First-principles data

1. vacuum-separated ZrO2 (100) slab containing 6 cation planes and constructed from the nonpolar orthorhombic structure (space group Pbcn), indices w.r.t. 5.0×5.6×5.2 Å cell, O swapped for 2 F on both sides, 1× per side per 29 Å²: PBEsol on r²SCAN+rVV10 geometries (remark: not checked against measurements) energy of the crystal that it was cut from relative to the bulk monoclinic (P21/c) phase 159.5 meV per cation